Calculated properties

crystal & space group & system & theory & remark & result \\
\hline
low-density a-InGaZnO$_4$ (ρ = 4.75 g/cm³) & - & O atom (neighbours Ga at 1.86 Å (which has 4 O), In at 2.13 Å (5 O), In at 2.24 Å (5 O), In at 2.25 Å (5 O); 2.49 Å from the defect) at an O vacancy holding two H (charge 0; as two H on metals; the missing O was bonded to 2 In and 1 Ga; nearest metals Ga at 1.7 Å, In at 2.0 Å, In at 2.4 Å, Ga at 3.3 Å and Zn at 3.8 Å) & HSE06 ΔSCF on r²SCAN geometries & not checked against measurements; a learned potential made the glass & E$_B$(O 1s) − ⟨E$_B$(O 1s, defect-free film)⟩ 0.02 eV \\
alpha-quartz silica & P3$_2$21 & arsenic-gallium pair (As$_\text{Si}$–Ga$_\text{Si}$), charge 0, atom: O with 1 As at 1.65 Å and 1 Ga at 1.89 Å, 1.6 Å from the defect & HSE06 ΔSCF on r²SCAN geometries & such values missed their lab check & binding-energy shift of the O 1s photoemission peak from its position in the defect-free material 0.14 eV \\